First-principles data

Calculations on InCu2Sb (P-6m2) with GGA-PBEsol yield an incompressibility of 93 GPa.